DFT results

orthorhombic AsGeSe (space group #52), interstitial C atom (C_i), each chemical potential set to the energy per atom of the pure element; rev-vdW-DF2 with HSE06 band edges (remark: a lower state may be missing; not checked against measurements); formation energy (EF = Eg/2) 2.81 eV; lowest-formation-energy charge state at midgap 0.00 e
the gas-phase abstraction WCl5 + CH3 → WCl4 + CH3Cl; ωB97M-V//ωB97X-D3(BJ) (remark: this method missed its lab check on transition metals' reaction enthalpies; strong spin-orbit coupling is left out); enthalpy change of the reaction at 298 K -108.8 kJ/mol; reaction Gibbs free energy (T = 100 °C, p = 1 bar) -113.0 kJ/mol; reaction Gibbs free energy (T = 200 °C, p = 1 bar) -113.2 kJ/mol; reaction Gibbs free energy (T = 300 °C, p = 1 bar) -113.0 kJ/mol; reaction Gibbs free energy (T = 400 °C, p = 1 bar) -112.5 kJ/mol